fluorinated β-phase Ga$_{2}$O$_{3}$(010) with 11.6 F per square nanometre, ligand transfer F* + GaCl3 → Cl* + GaFCl2, which hands Cl to a top Ga atom (originally bonded to 3 F and 2 O), cell area 1.37 nm²
functional: r2SCAN+rVV10
remark: the surface is metastable, as it has a lower form
Cl-Ga distance at the transition state (a bond that the reaction forms): 2.25 Å
Ga-F distance at the transition state (a bond that the reaction forms): 1.83 Å
Ga-Cl distance at the transition state (a bond that the reaction breaks): 2.93 Å
F-Ga distance at the transition state (a bond that the reaction breaks): 1.87 Å
lower bound on the transition state's imaginary frequency: 116 cm-1